Task: estimate the r2SCAN meta-GGA result for BaSr₂Tl₃S₃Cl₃ (Cm) (-1% biaxial strain in the (001) plane) (remark: without LO-TO splitting).
Answer: highest zone-center phonon 226 cm-1

Task: estimate the OFR2 result for Mg3Pd2In (P4/mmm).
Answer: volume 18 Å³/atom

Q: What does AM05 give for HfSnGe2O8 (I-4)?
A: The theoretical band gap is 2.4 eV.

Task: estimate the GGA-PBEsol result for BaAgSn (P4/nmm).
Answer: volume 30 Å³/atom

Task: estimate the PET-OMat-S (machine-learned potential) result for Al₂CrN₃ (C2/m) (on the lattice of Sc2CrN3).
Answer: highest zone-centre vibration of the computed cell 559.1 cm⁻¹

Q: What does PET-MAD-S 1.6 (machine-learned potential) give for Rb2LaBiTe4 (P2/m)?
A: The bulk modulus is 28 GPa.

Q: What does GGA-PBEsol give for AlLaCu (P4/nmm)?
A: The lowest optical phonon at the zone centre (negative if imaginary) is 86.96 cm⁻¹, the resistivity from phonons at 300 K (in the basal plane) is 37.20 μΩ cm, the resistivity from phonons at 300 K (along c) is 75.04 μΩ cm, the electron-phonon coupling constant λ is 0.698 and the electrons' mean free path at 300 K is 3.332 nm.

Q: What does r2SCAN meta-GGA give for ReCoB2 (Amm2)?
A: The volume is 9 Å³/atom.

Q: What does r²SCAN+rVV10 give for GaAl₃BP₅ (R3m) (-1% biaxial strain in the (0001) plane)?
A: The energy relative to the unstrained cell is 2.456 meV/atom and the mean in-plane stress, positive in tension is -2.139 GPa.

Q: What does GGA-PBEsol give for CaBi₂SnO₆ (R3) (remark: without LO-TO splitting)?
A: The highest zone-center phonon is 593 cm-1.

Q: What does HSE06 hybrid DFT give for TiRuFeGe (F4̄3m)?
A: The theoretical band gap is 1.3 eV.

Task: estimate the optB88-vdW result for La3AlO (Pm-3m) (+3.38% shear strain between [110] and [001]).
Answer: density of states within about 0.2 eV of the Fermi level 0.530 states/eV per atom, energy relative to the unstrained cell 3.100 meV/atom and shear stress 1.132 GPa